Simulation summary

gas-phase dissociative electron attachment e⁻ + Mo(NtBu)2(NMe2) → Mo(NtBu)(NMe2)⁻ + NtBu by ωB97M-V//ωB97X-D3(BJ) (remark: not checked against measurements) -> thermochemical reaction threshold ΔE(0 K) 3.83 eV
gaseous NbMe4⁻, triplet, anion of: tetramethylniobium by ωB97X-D3(BJ) -> charge on the Nb atom from Hirshfeld population analysis (HPA) 0.53 e, Hirshfeld partial charge on each Me ligand -0.38 e, integrated spin density on the Nb atom (Hirshfeld partitioning) 1.68, Hirshfeld spin population on each methyl ligand 0.08
the gas-phase dissociative electron attachment e⁻ + ReOBr → ReBr⁻ + O by CCSD(T)//ωB97X-D3(BJ) (remark: not checked against measurements; some of this molecule's thresholds have a large triples correction; includes a large, rough spin-orbit shift) -> thermochemical reaction threshold ΔE(0 K) 4.73 eV
an isolated pair of neutral F and Cl atoms, lowest electronic state found, positive if the Cl end is positive by scalar-relativistic r2SCAN -> dipole moment function μ(R) at R = 0.1 Å 3.26 D, dipole moment function μ(R) at R = 0.125 Å 2.73 D, dipole moment function μ(R) at R = 0.15 Å 2.26 D, dipole moment function μ(R) at R = 0.2 Å 1.65 D, dipole moment function μ(R) at R = 0.25 Å 1.35 D, dipole moment function μ(R) at R = 0.3 Å 1.21 D
gas-phase reaction SiF3(OEt) → SiHF3 + MeCHO by r2SCAN-D4//PBE0-D3(BJ) (remark: not checked against measurements) -> ΔH‡_298K for a single step 288.2 kJ/mol
interstitial C at the coincidence interface of RuAl(110) with Ti-terminated TiN(111), one solute atom per 1.64 nm², matched at 13:21 surface cells, rotated by 11.3°, TiN strained by 1.7% and -1.2% by RPBE (remark: the same calculation in r2SCAN missed its lab check; an idealized interface, with no sites tried inside the TiN; the conductor would break within itself first) -> change in Griffith work of interfacial separation per solute atom (Rice-Wang, negative if embrittling), solute on the RuAl fracture surface 0.57 eV
gas-phase dissociative ionization e⁻ + ZrCl4(NCMe) → ZrCl4⁺ + MeCN + 2 e⁻, NCMe: acetonitrile by r2SCAN-D4//ωB97X-D3(BJ) (remark: not checked against measurements) -> thermochemical reaction threshold ΔE(0 K) 11.78 eV
adsorbed cyclo-CH2CH2CH2CHCH on the (10-15) surface of ruthenium by detailed balance with unit sticking on r2SCAN+rVV10//rev-vdW-DF2 (remark: the same calculation in rev-vdW-DF2 missed its lab check on binding energies) -> desorption rate constant at 200 °C, log10(k/s⁻¹) -6.6, desorption rate constant at 300 °C, log10(k/s⁻¹) -2.4, desorption rate constant at 400 °C, log10(k/s⁻¹) 0.6
wurtzite AlN in P63mc, interstitial Au, in the lowest form on its migration path by hybrid DFT (HSE06) (remark: a rival form or path lies close; not checked against measurements) -> relaxation volume of the defect with charge -1, electron chemical potential at the VBM 24.4 Å³, Ω_rel for q = -1 with EF at the conduction-band minimum 17.4 Å³
In-doped SiGe (F-43m, 6.25% of Si sites substituted, 1.5×10²¹ cm⁻³), ordered alloy, periodically repeated neutral dopants, lattice constants fixed at the undoped r2SCAN values, no SOC by TASK on r2SCAN geometries (remark: the same calculation in HSE06 missed its lab check) -> calculated bandgap shift of the undoped host with the same number of holes and a uniform compensating background 0.035 eV, optical effective mass of the undoped host with the same number of holes in a jellium background 0.322 m_e, unscreened plasma energy of the pristine host with as many holes and a uniform compensating background charge 2.50 eV
Al(tBu)3 adsorbed on α-cristobalite SiO2(101) with 4.9 single silanols per nm², intact molecule, surface coverage 0.61 nm^-2 by HSE06-D3//r2SCAN+rVV10 (remark: the same calculation in r2SCAN+rVV10 missed its lab check) -> adsorption energy, defined as E(adsorbate/surface) − E(surface) − E(free adsorbate) -1.55 eV
H3O⁺-mediated Si–O bond hydrolysis in Si(OSiH3)2F–OSiH3 (SiO2 cluster model) in aqueous solution, 3 additional explicit water molecules, 1 M etchant, associative mechanism by PBE0-D3(BJ)/SMD//B3LYP-D4 (remark: this method missed its lab check; probably too high, as the hydronium must stay beside the bond) -> activation free energy at 25 °C (largest rise from the reactants or any earlier minimum) 105.6 kJ/mol, log10(k_Eyring/s⁻¹) per bond at 25 °C with 1 mol/L etchant -5.7
amorphous In-Ga-Zn-O (In:Ga:Zn = 1:1:4), H atom (neighbours Ga at 1.73 Å (which has 3 O), Zn at 1.73 Å (3 O), Zn at 1.96 Å (3 O); nearest O at 2.75 and 2.84 Å) at an O vacancy holding two H (charge 0; as two H on metals; the missing O was bonded to 1 Ga and 2 Zn; nearest metals Zn at 1.8 Å, Zn at 1.9 Å, Ga at 2.4 Å, Zn at 3.3 Å and Ga at 3.3 Å) by HSE06 on r2SCAN geometries (remark: such values missed their lab check, which had only other elements; a learned potential made the glass) -> ²H quadrupolar coupling constant (C_Q) -0.046 MHz, quadrupolar asymmetry parameter ηQ 0.57
borosilicate glass B-O scission by H2SO4 (aqueous, cluster model B(OH)2-OSi(OH)3), associative mechanism, not the lowest pathway located, 3 additional explicit waters, preformed etchant complex at 1 mol/L by r2SCAN-D4/SMD//B3LYP-D4 (remark: this method missed its lab check) -> activation free energy at 25 °C (largest rise from the reactants or any earlier minimum) 55.7 kJ/mol
IGZO (InGaZnO4) in P2/m, monoclinic, pair made of a missing O atom and a Mg dopant on a Zn site, cations ordered, O site, first shell of 3 In + 1 Zn with mean distance 2.12 Å, m_tot = 1 μB at q = +1 and 0 μB at q = 0, metastable (not lowest-energy) state at q = 0 by DFT (r2SCAN) (remark: one charge is never the lowest (negative U); the pair isn't bound at some charges; such values missed their lab check) -> emission FWHM at 0 K for hole capture in charge state 0 0.41 eV
a shorted capacitor of wurtzite Zn0.67Mg0.33O (0001) between Ti-ended TiN(111) electrodes, 8 cation planes thick, ordered alloy with zigzag chains of the rarer cation, rock-salt TiN strained to fit the film, single domain by PBEsol on r2SCAN+rVV10 geometries (remark: the same calculation in r2SCAN+rVV10 missed its lab check; the electrode is strained by up to 6.1%; an interface reacted; carriers spilled into the film in r2SCAN+rVV10, so barriers and fields reflect a pinned band edge, not the interface; includes any change in the interface's bonding) -> n-type SBH difference between polarization states (away from minus toward the electrode) -1.24 eV
SiO2/Si(110) stack, Si atom (bonded to 3 O at 1.61 to 1.64 Å and 1 Si at 2.43 Å; 1.3 Å from the defect's centre; 0.6 Å into the amorphous SiO2 from the interface) at an O vacancy (charge 0; 0.2 Å into the amorphous SiO2 from the interface) in a stack by HSE06 ΔSCF (remark: atoms' shifts narrowly missed their lab check; one small model of the interface; the frozen core made Si's shifts 12% too large in test molecules; includes this model's interface dipole) -> Si 2p binding energy shift with respect to the average in the interior of defect-free silicon 2.45 eV
amorphous indium gallium oxide with an atomic In:Ga ratio of 3:1, O atom (bonded to 3 In and 1 Ga at 1.98 to 2.29 Å), defect-free, melt-quenched sample 3 by DFT (r2SCAN) (remark: such values missed their lab check; a learned potential made the glass) -> oxygen-17 quadrupolar coupling C_Q -1.98 MHz, quadrupolar asymmetry parameter ηQ 0.42
the reaction CF3C(O)2CHC(CF3)O* → CHC(CF3)O* + CF3C(O)O* on Rh(111) by RPBE//rev-vdW-DF2 (remark: not checked against measurements) -> reaction energy at infinite separation of the adsorbed species -1.46 eV
amorphous HfO2 with 6.7 OH/nm², (cyclopentadienyl)tris(dimethylamido)hafnium adsorbed on a full inhibitor layer of acetylacetone (enol) (bound by Hacac + OH* → C5H7O2* + H2O; 3.3 per nm²), 1.19 nm² surface unit cell, gas-phase pressure of 10 Pa by transition-state theory on rev-vdW-DF2//r2SCAN+rVV10 (remark: not checked against measurements; one patch of a glass that a learned potential made; with estimated vibrations) -> log10 of the equilibrium site occupancy (fraction of sites) by the intact molecule at 250 °C, neglecting reactions -10.2
one copper atom incorporated on the aluminum sublattice of Al3Sc at 2.5 Å below the Al/Sc-terminated (111) face by BEEF-vdW on rescaled rev-vdW-DF2 geometries (remark: the same calculation in rev-vdW-DF2 missed its lab check on pure metals) -> E_f(Cu_Al) with respect to solid Cu and Al 0.45 eV, E_seg (vs. equivalent site 4.9 Å deep, negative when this site is preferred) 0.17 eV
V_N near the interfaces of Si3N4 on polar-terminated Al0.25Ga0.75N, 1.2 Å into the amorphous Si3N4 from interface 1, the metal face, (0001), of Al0.25Ga0.75N against Si3N4, total charge +2, reaction: H in the N vacancy → the vacancy + H on a nearby anion by r2SCAN + harmonic transition-state theory (remark: one path at one site in one model; a higher saddle may be missing; more than one step, with one saddle converged; the products have a lower arrangement; only H's modes are counted, with one too many at the saddle; no tunnelling; not checked against measurements) -> hydrogen/deuterium rate ratio of the back reaction at 125 °C 1.2, hydrogen/deuterium rate ratio of the back reaction at 400 °C 1.1
wurtzite GaN with Zn on 8.33% of the cation sites and Si on 8.33% of the cation sites, (0001) film at +2% biaxial strain, one quasi-random Ga40Zn4Si4N48 cell, single domain by r2SCAN+rVV10 (remark: this method missed its lab check) -> d33,f (clamped film, out-of-plane) 2.81 pm/V
(131) twin boundary in C54-phase TiSi2, with a the shortest axis and c the longest by DFT (r2SCAN) -> radius of the largest interstitial hole, to the nearest nucleus 1.89 angstrom